Formula	System	Method	Remark	Quadrupole coupling C_Q of ¹⁷O [MHz]	Field-gradient asymmetry η
amorphous InGaZnO4 of low density (5.24 g/cm³)	O atom (bonded to 3 In; 3.39 Å from the defect) at an O vacancy (charge 0; the missing O was bonded to 3 In and 1 Zn; nearest metals In at 1.5 Å, In at 2.0 Å, Zn at 2.8 Å, In at 2.8 Å and In at 3.3 Å)	r²SCAN	such values missed their lab check; a learned potential made the glass	5.57	0.49